With the Bethe-Salpeter equation (on r²SCAN's bands), we obtain for ZrBr2Cl2 (P2/c) a total oscillator strength of the lowest bright exciton of 0.12 per nm³, a ΔE_ST of 237.3 meV, an oscillator strength of the first bright exciton along its strongest polarization direction of 0.4 per nm³, a lowest singlet exciton binding energy from the Bethe–Salpeter equation of 1.662 eV and a splitting between the lowest singlet and the lowest bright exciton of 525 meV.